Computed values

- Al3PAsSb [P3m1], Se-for-P substitution, 1 in every 4 substituted: DFT-PBEsol (remark: doubtful) net spin magnetic moment per cell 0.331 Bohr magnetons, maximum local spin moment 0.012 Bohr magnetons
- (11-20) InAuSeTe surface [R3m], film 9.1 angstroms in thickness: rev-vdW-DF2 CBM depth below vacuum 4.66 eV
- orthorhombic PtSi [Pnma], In substituting for Si, 12.5% In: DFT-PBEsol density of electronic states g(E) within roughly 0.4 eV on either side of the Fermi level 0.223 states/eV per atom
- NbVTa2O10 [Amm2]: PET-OMat-S (machine-learned potential) (remark: doubtful: the cell and its end members may not have kept one structure) mixing energy relative to Ta3NbO10 and V3NbO10 in the Amm2 structure 14.05 meV per atom